Computed values

Cu3AgP4Se4 (Pm) by HSEsol -> theoretical band gap Eg 0.0 eV
Y6NiBr10 (P-1) by DFT-HSE06 -> theoretical band gap Eg 1.0 eV